Computed values

Q: What does G₀W₀@HSE06 (with r2SCAN's spin-orbit coupling added) give for K3 La2 O12 V3 (space group C2/c) (start: HSE06)?
A: The smallest direct quasiparticle gap from G0W0 on top of HSE06, including SOC is 6.47 eV and the difference between the lowest direct and fundamental band gaps (E_dir − Eg) from G₀W₀ on top of HSE06, including SOC is 0.02 eV.